Simulation summary

A dilute As solute in CoGe2 in Fm-3m was studied in r²SCAN, where its solution energy of As equals -0.15 eV, its dissolution energy of arsenic at saturation equals 0.16 eV, its As impurity relaxation volume Ω_rel equals 0.7 Å^3 and its heat of solution at saturation minus that from the element equals 0.31 eV.